First-principles data

At the rev-vdW-DF2 level, Ta((CH3)3CN)(N(CH3)2) adsorbed on Al-terminated Al3Ta(110) shows a shortest adsorbate-surface Ta-Ta bond length of 2.67 Å, a smallest bond length between Ta of the adsorbate and Al of the surface of 2.80 Å, a smallest bond length between N of the adsorbate and Al of the surface of 1.94 Å, a C–C bond distance in the adsorbate of 1.54 Å, a longest intra-adsorbate Ta-N bond length of 2.17 Å and a longest intra-adsorbate C-N bond length of 1.48 Å.
At the r2SCAN+rVV10 level, TaCl5 adsorbed on bare cubic TaN(100), distorted (coverage 0.65 per nm², intact) (remark: the thin slab distorts; the surface is metastable, as it has a lower form) shows a shortest Ta(ads)–Ta(surf) bond of 2.83 Å, a shortest Cl_ads–Ta_surf bond distance of 2.44 Å, a shortest Ta_ads–N_surf bond distance of 2.22 Å and a maximum adsorption-induced Ta–Cl bond length change of 0.244 Å.